First-principles data

rVV10 gives SnReS2Se2 (space group P-6m2, No. 187) (remark: without LO-TO splitting) a top zone-centre optical mode of 320 cm^-1.